First-principles data

With r2SCAN meta-GGA, we obtain for ZrRu2B2 (Fddd) a cell volume per atom of 13.4 Å3/atom. Calculations on Li7SrCo10Al12 (Amm2) with r2SCAN meta-GGA yield a cell volume per atom of 15.0 Å3/atom. With r2SCAN meta-GGA, we obtain for Ta2Ag2Al2C (P-3m1) a cell volume per atom of 15.5 Å3/atom. Calculations on FeVSi2O6 (C2/c) with r2SCAN+U yield a cell volume per atom of 10.7 Å3/atom. Calculations on BeZnGe2As4 (Pc) with r2SCAN meta-GGA yield a cell volume per atom of 21.1 Å3/atom. With HSE06+D3, we obtain for Cs6As2Se7 (P2_1/m) a cell volume per atom of 37.9 Å3/atom. Calculations on BaLa4As2Se2S (I4/mmm) with r2SCAN+rVV10 yield a cell volume per atom of 29.3 Å3/atom. Calculations on Ga19B5N24 (P1) (no spin) with r2SCAN meta-GGA yield a cell volume per atom of 10.4 Å3/atom. Calculations on Cs2RuIr7Te16 (Pm) with r2SCAN+rVV10 yield a cell volume per atom of 26.5 Å3/atom. With r2SCAN+rVV10, we obtain for Cs2Mg15H32 (C2/m) a cell volume per atom of 11.6 Å3/atom. With r2SCAN meta-GGA, we obtain for Cr3B2 (Cmmm) a cell volume per atom of 9.1 Å3/atom. With DFT (PBEsol), we obtain for LiZn7V7O24(SO4) (P1) a cell volume per atom of 12.0 Å3/atom. With r2SCAN meta-GGA, we obtain for SmCoGe2 (Cmcm) a cell volume per atom of 18.3 Å3/atom. With r2SCAN+U, we obtain for LiNd3CuTa(Te2O6)(SO4)4(TeO3)2 (P1) a cell volume per atom of 13.7 Å3/atom. With HSEsol, we obtain for LaAlF6 (R-3m) a cell volume per atom of 11.2 Å3/atom. Calculations on Th4Ge3 (I-43d) with r2SCAN meta-GGA yield a cell volume per atom of 27.0 Å3/atom. Calculations on CaCu3Zn2V2O12 (Pn-3) with r2SCAN meta-GGA yield a cell volume per atom of 9.8 Å3/atom. Calculations on Re3CO (P-3m1) with r2SCAN meta-GGA yield a cell volume per atom of 11.9 Å3/atom. With HSE06 hybrid DFT, we obtain for alpha-dirhodium trioxide a cell volume per atom of 10.4 Å3/atom. With r2SCAN meta-GGA, we obtain for Zr2BeGe2SiSe (P4/nmm) a cell volume per atom of 17.0 Å3/atom. Calculations on K2Sn2W3O12 (I2_13) with r2SCAN meta-GGA yield a cell volume per atom of 20.0 Å3/atom. With r2SCAN meta-GGA, we obtain for ScTi2GeN2 (R-3m) a cell volume per atom of 12.3 Å3/atom. With r2SCAN+rVV10, we obtain for CaBi2Se4 (R-3m) a cell volume per atom of 28.3 Å3/atom. Calculations on Rb2BaSi2Te2O12 (R-3) with r2SCAN+rVV10 yield a cell volume per atom of 14.2 Å3/atom. Calculations on BaSn2Bi (R-3m) with r2SCAN+rVV10 yield a cell volume per atom of 32.5 Å3/atom. With r2SCAN meta-GGA, we obtain for Nb2FeNiSi2 (Pmc2_1) a cell volume per atom of 13.5 Å3/atom. With r2SCAN meta-GGA, we obtain for K3IrO5 (P1) a cell volume per atom of 17.6 Å3/atom. With r2SCAN meta-GGA, we obtain for AlTiSbO6 (Pnc2) a cell volume per atom of 10.1 Å3/atom. Calculations on Li11Nb4O16 (Cm) with r2SCAN meta-GGA yield a cell volume per atom of 9.7 Å3/atom. With r2SCAN meta-GGA, we obtain for Li7AlNb2O10 (P1) a cell volume per atom of 9.0 Å3/atom. With r2SCAN+rVV10, we obtain for LiPaO3 (R-3) a cell volume per atom of 13.6 Å3/atom. Calculations on CoFe5N6 (C2) with r2SCAN meta-GGA yield a cell volume per atom of 10.7 Å3/atom.